Calculated properties

1. BaSiP2O8 (C2/m), -2.4% (001) biaxial strain: GGA-PBEsol mean in-plane stress (negative in compression) -6.732 GPa
2. Ti (P6/mmm), -0.5% uniaxial strain along [0001]: WC (remark: doubtful: the average over energy may be far from the value at the Fermi level itself, and can even change the other way) electronic DOS in a window of about ±0.2 eV centered on the Fermi energy 1.017 states/eV per atom
3. YZrSbO6 (P-31c): MACE-MPA-0 (machine-learned potential) Hill shear modulus 63.78 GPa, Young's modulus (Voigt–Reuss–Hill average) 164.7 GPa, highest zone-center phonon frequency of the computed cell 649.9 cm^-1, ΔE vs. P312 order 0.416 meV per atom, Hill-averaged Poisson ratio 0.291, polycrystalline longitudinal sound velocity 6.354 km s⁻¹
4. FeMg6Ge2 (P-62m), -3% (11-20) biaxial strain: r²SCAN mean atomic volume 17.9 Å^3/atom
5. Co5Ir (P4/mmm): PBEsol+SOC net spin moment 1.28 μB per atom
6. SnMg2F6 (P-62m): GGA-PBEsol electron effective mass 0.59 mₑ
7. Na4AgI5 (R-3m): GW (G0W0@r²SCAN) theoretical bandgap energy 4.44 eV
8. Cd2SSe (I41/amd): r²SCAN enthalpy of formation -0.67 eV/atom